At the PBEsol level, trigonal lithium gadolinium antimonide Li₃GdSb₂ (space group P3̄m1) (constrained to the Li₃AcSb₂ lattice) shows a ⟨dNN⟩ of 2.900 angstrom and an average distance from the Gd site to its 14 nearest neighbors of 3.554 angstrom. At the r²SCAN+D3(BJ) level, 6R-tantalum diselenide (space group R3m) (+1% equibiaxial strain in (0001), other strain components zero) shows a ⟨dNN⟩ of 2.598 angstrom, a shortest Se–neighbor distance in the first coordination shell of 2.593 angstrom and a longest Se bond length in the first coordination shell of 2.604 angstrom. According to rev-vdW-DF2, trigonal VSnS₂Se₂ (space group P3̄m1) (constrained to the NbSnS₂Se₂ lattice) has a ⟨dNN⟩ of 2.556 angstrom and an average distance from the V site to its 6 nearest neighbors of 2.541 angstrom. At the r2SCAN level, orthorhombic Mg₃P₂O₈ (space group Cmce) (constrained to the Mg₃V₂O₈ lattice) shows a ⟨dNN⟩ of 1.681 angstrom and an average distance from the P site to its 4 nearest neighbors of 1.567 angstrom. At the HSE06 level, hexagonal SrHOCl (space group P6₃mc) (+2.25% equibiaxial strain in (112̄0), other strain components zero) shows a ⟨dNN⟩ of 1.841 angstrom, a shortest H–neighbor distance in the first coordination shell of 0.967 angstrom and a longest H bond length in the first coordination shell of 0.967 angstrom. At the PBEsol level, tetragonal SmMn₂Sn₂ intermetallic (space group I4/mmm) (constrained to the SmMn₂Ge₂ lattice) shows a ⟨dNN⟩ of 2.554 angstrom and an average distance from the Sn site to its 5 nearest neighbors of 2.459 angstrom. According to r²SCAN+D3(BJ), rhombohedral hafnium zirconium tantalum sulfide HfZrTaS₆ (space group R3) (constrained to the HfZrTaSe₆ lattice) has a ⟨dNN⟩ of 2.515 angstrom and an average distance from the S site to its 3 nearest neighbors of 2.552 angstrom. According to r2SCAN, tetragonal W₂Ta₃Ni intermetallic (space group P4/mmm) (under +2.25% shear between [001] and [100]) has a ⟨dNN⟩ of 2.701 angstrom, a shortest W–neighbor distance in the first coordination shell of 2.622 angstrom and a longest W bond length in the first coordination shell of 2.795 angstrom. According to r2SCAN, Na2SnTe3 (space group Cmc21) (on the lattice of Ag2SnTe3) has a ⟨dNN⟩ of 2.817 angstrom and an average distance from the Na site to its 4 nearest neighbors of 3.062 angstrom. According to r2SCAN, cubic MoCu₃ intermetallic (space group Fm3̄m) (constrained to the TiCu₃ lattice) has a ⟨dNN⟩ of 2.542 angstrom and an average distance from the Mo site to its 8 nearest neighbors of 2.542 angstrom. At the r2SCAN level, rhombohedral Ga₅Al₂As₅Sb₂ (space group R3m) (under uniaxial strain of +4.5% in the [0001] direction, other dimensions fixed) shows a ⟨dNN⟩ of 2.534 angstrom, a shortest Sb–neighbor distance in the first coordination shell of 2.603 angstrom and a longest Sb bond length in the first coordination shell of 2.745 angstrom. According to r2SCAN, Nb3W3Ga2 (space group R32) (+1.5% biaxial strain in the (11-20) plane, other dimensions held) has a ⟨dNN⟩ of 2.623 angstrom, a shortest W–neighbor distance in the first coordination shell of 2.546 angstrom and a longest W bond length in the first coordination shell of 3.194 angstrom. At the PBEsol level, ZnO (space group F-43m) (+3.38% shear strain between [110] and [001]) shows a ⟨dNN⟩ of 1.970 angstrom, a shortest O–neighbor distance in the first coordination shell of 1.970 angstrom and a longest O bond length in the first coordination shell of 1.972 angstrom. At the HSE06 level, 2H-barium nickelate (space group P6₃/mmc) (+2% equibiaxial strain in (0001), other strain components zero) shows a ⟨dNN⟩ of 2.068 angstrom, a shortest Ba–neighbor distance in the first coordination shell of 2.888 angstrom and a longest Ba bond length in the first coordination shell of 3.049 angstrom. At the PBEsol level, CrAu3 (space group Pm-3m) (spins 120° spiral) shows a ⟨dNN⟩ of 2.858 angstrom. According to r2SCAN, Sr2Pd4As3 (space group I-4m2) (+1% biaxial strain in the (001) plane, other dimensions held) has a ⟨dNN⟩ of 2.672 angstrom, a shortest Sr–neighbor distance in the first coordination shell of 3.272 angstrom and a longest Sr bond length in the first coordination shell of 3.500 angstrom. At the r2SCAN level, trigonal K₂SrPbSi₂O₇ (space group P3) (constrained to the K₂SrPbGe₂O₇ lattice) shows a ⟨dNN⟩ of 1.913 angstrom and an average distance from the Si site to its 4 nearest neighbors of 1.647 angstrom. According to r2SCAN, tetragonal Cu₅Zn₄Ga intermetallic (space group P4/mmm) (constrained to the Cu₅Zn₄Sn lattice) has a ⟨dNN⟩ of 2.597 angstrom and an average distance from the Ga site to its 14 nearest neighbors of 2.793 angstrom. At the PBEsol level, monoclinic iron cobalt boride FeCo₃B₄ (space group Pm) (under uniaxial strain of -2.25% in the [010] direction, other dimensions fixed) shows a ⟨dNN⟩ of 1.938 angstrom, a shortest Fe–neighbor distance in the first coordination shell of 2.079 angstrom and a longest Fe bond length in the first coordination shell of 2.095 angstrom. At the r2SCAN level, D022 niobium trialuminide (space group I4/mmm) (under +0.75% shear between [100] and [001]) shows a ⟨dNN⟩ of 2.710 angstrom, a shortest Al–neighbor distance in the first coordination shell of 2.709 angstrom and a longest Al bond length in the first coordination shell of 2.888 angstrom. At the HSE06 level, BaCdSeTe (space group R3m) (on the lattice of BaSrSeTe) shows a ⟨dNN⟩ of 3.106 angstrom and an average distance from the Cd site to its 6 nearest neighbors of 3.188 angstrom. According to HSE06, Ga4AlInN6 (space group Cmmm) (+1.6% uniaxial strain along [001], other dimensions held) has a ⟨dNN⟩ of 2.072 angstrom, a shortest Ga–neighbor distance in the first coordination shell of 1.996 angstrom and a longest Ga bond length in the first coordination shell of 2.178 angstrom. According to r2SCAN, Hg2Be2SeTe3 (space group P3m1) (+2.4% biaxial strain in the (10-10) plane, other dimensions held) has a ⟨dNN⟩ of 2.569 angstrom, a shortest Be–neighbor distance in the first coordination shell of 2.476 angstrom and a longest Be bond length in the first coordination shell of 2.607 angstrom. At the r2SCAN level, Cd2Sn2Se3Te (space group P4mm) (on the lattice of Pb2Sn2Se3Te) shows a ⟨dNN⟩ of 2.849 angstrom and an average distance from the Cd site to its 6 nearest neighbors of 3.133 angstrom.